Simulation summary

With r²SCAN, we obtain for Ra₂ZnTeO₆ [Fm3̄m] a lowest zone-center optical phonon frequency (negative if imaginary) of 103.7 cm-1.
With r²SCAN, we obtain for Hg2Zn3Se2Te3 [R3m] a lowest zone-center optical phonon frequency (negative if imaginary) of 14.88 cm-1, an orientation-averaged phonon thermal conductivity at 300 K of 0.766 W/m-K, a κ_lat ⊥ c at 300 K of 0.994 W/m-K and an orientation-averaged phonon thermal conductivity at 300 K for isotopically pure material of 0.774 W/m-K.
Calculations on SrPb₅Te₆ [C2/m] with PBEsol yield a lowest zone-center optical phonon frequency (negative if imaginary) of 34.56 cm-1.
Calculations on In₃P₂ [R3̄m] with r²SCAN yield a lowest zone-center optical phonon frequency (negative if imaginary) of 64.52 cm-1.
Calculations on Ca₂NI [P6₃/mmc] (+2% biaxial strain parallel to (101̄0)) with PBEsol yield a lowest zone-center optical phonon frequency (negative if imaginary) of 47.47 cm-1, a mean electronic dielectric constant ε∞ of 5.774 and a n∞ (orientational average) of 2.403.
With PET-OMat-S (machine-learned potential), we obtain for Cu₇Al [Fm3̄m] (lattice fixed to that of Rh₇Al) a lowest zone-center optical phonon frequency (negative if imaginary) of 78.66 cm-1.
Calculations on Cu₂CdSiS₂Se₂ [Fmm2] (at p = 1 GPa) with SevenNet-l3i5 (machine-learned potential) yield a lowest zone-center optical phonon frequency (negative if imaginary) of 46.59 cm-1.
With PBEsol, we obtain for TiAgCuSn [F4̄3m] a lowest zone-center optical phonon frequency (negative if imaginary) of 114.8 cm-1.
Calculations on MgCdSTe [P3m1] with PBEsol+D3(BJ) yield a lowest zone-center optical phonon frequency (negative if imaginary) of 33.39 cm-1.
Calculations on RbZnSb [P6₃/mmc] with SevenNet-0+D3(BJ) (machine-learned potential) yield a lowest zone-center optical phonon frequency (negative if imaginary) of 28.34 cm-1.
Calculations on copper gallium selenide (CuGaSe₂) [Pm] (at p = 0.5 GPa) with rVV10 yield a lowest zone-center optical phonon frequency (negative if imaginary) of -25.12 cm-1.
With PBEsol, we obtain for LuAuF₆ [R3̄] a lowest zone-center optical phonon frequency (negative if imaginary) of -34.68 cm-1.